{"formula": "orthorhombic Sc2Os5B4", "sg": "Pbam", "xc": "r2SCAN", "Fermi-level DOS projected onto Sc 3d orbitals (per eV per Sc atom)": 0.19, "Fermi-level DOS projected onto Os 5d orbitals (per eV per Os atom)": 0.16, "Fermi-level DOS projected onto B 2p orbitals (per eV per B atom)": 0.042}
{"formula": "orthorhombic Ni2PtNpO8", "sg": "Cmmm", "xc": "r2SCAN+U", "mean atomic volume [Å³ per atom]": 11.2}
{"formula": "Na7Ta(SO4)6", "sg": "R-3", "xc": "r2SCAN", "tantalum 5d occupation number per atom": 2.4, "band center ε_5d − E_VBM of occupied Ta states [eV]": -4.98, "sulfur 3p occupation number per atom": 1.2, "band center ε_3p − E_VBM of occupied S states [eV]": -5.78, "oxygen 2p occupation number per atom": 4.9, "band center ε_2p − E_VBM of occupied O states [eV]": -2.62}
{"formula": "monoclinic CeWO4Br", "sg": "Pc", "xc": "r2SCAN+U", "E_VBM − E_VBM(opposite spin) [eV]": 0.81, "absolute difference between majority- and minority-spin CBM energies [eV]": 0.02}